formula; space group; case; functional; result
NdOsSi; P4/nmm; face: (0 0 1); r2SCAN+rVV10; "mean surface energy of the equilibrium shape 1.34 J/m²; share of the equilibrium shape on its main form of face 48 %; flatness of the equilibrium shape 2.41; elongation of the equilibrium shape 1; sphericity of the equilibrium shape 0.82; formation energy of a 5 nm particle -0.427 eV per atom"
thorium monosilicide; Fm-3m; -; PBEsol; bulk modulus 94 GPa